{"compound": "reaction Rh(EtCp)(CO)2* → Rh(CO)2* + (EtCp)* on Rh(111) precovered with 5.7 NH per nm²", "system": "simulation cell of 1.57 nm² in the surface plane", "method": "harmonic transition-state theory on r2SCAN+rVV10//rev-vdW-DF2", "remark": "the same calculation in rev-vdW-DF2 missed its lab check on clean surfaces' barriers; DFT didn't follow the whole path; the slab's lower magnetic state isn't used; may be too fast, as any rise to the separated fragments isn't counted", "log10 of the forward rate constant in s⁻¹ (200 °C)": -2.3, "log10 of the forward rate constant in s⁻¹ (300 °C)": 0.3, "log10 of the forward rate constant in s⁻¹ (400 °C)": 2.1, "log10 of the reaction probability per collision from the gas (300 °C, if the layer doesn't block it)": 0.0}
{"compound": "the reaction CF3CHO* → CF3CO* + H* on Ir(111) precovered with 2.9 I per nm²", "system": "1.03 nm² cell", "method": "harmonic transition-state theory on RPBE//rev-vdW-DF2", "remark": "only an estimate, as no saddle converged", "log10 of the forward rate constant in s⁻¹ (200 °C)": 12.3, "log10 of the forward rate constant in s⁻¹ (300 °C)": 12.4, "log10 of the forward rate constant in s⁻¹ (400 °C)": 12.5, "log10 of the backward rate constant in s⁻¹ (300 °C, per site at unit coverages)": 7.7}
{"compound": "conversion of adsorbed CH3OH to adsorbed CH2OH plus adsorbed hydrogen on Ru(0001) covered beforehand by 0.6 p-cymene per nm²", "system": "1.59 nm² cell, cymene: p-cymene", "method": "harmonic transition-state theory on rev-vdW-DF2", "remark": "this method missed its lab check on clean surfaces' barriers", "log10 of the forward rate constant in s⁻¹ (200 °C)": 6.5, "log10 of the forward rate constant in s⁻¹ (300 °C)": 7.5, "log10 of the forward rate constant in s⁻¹ (400 °C)": 8.2, "log10 of the backward rate constant in s⁻¹ (300 °C, per site at unit coverages)": 5.1}